Simulation summary

With HSE06@PBE, we obtain for kalsilite (KAlSiO4) (P63) a theoretical smallest direct gap of 6.413 eV.
With HSE06@PBE, we obtain for Ga<sub>3</sub>InSe<sub>3</sub>S (No. 156) (biaxially strained by -2.4% in the (0001) plane) a theoretical smallest direct gap of 2.064 eV.